DFT results

Formula  Case  Functional  Remark  Harmonic wavenumber [cm-1]  ω_harm (D in place of H) [cm-1]
α-cristobalite SiO2(101) with 4.9 single silanols per nm²  band of the Si-O stretch of O bonded to Si and Ta (mixed with the Ta-O stretch of O bonded to Si and Ta; one mode per cell) at the reacting site after the step Ta-O-H* + HfCl4 → Ta-O-HfCl3* + HCl (earlier: TaCl5 binds at O-H and loses Cl as HCl, then H2O replaces the grafted group's Cl with OH, releasing HCl (four times)), 1.6 nm² cell  r2SCAN+rVV10  such values missed their lab check in r2SCAN+rVV10; the product may have lower forms  1033  1033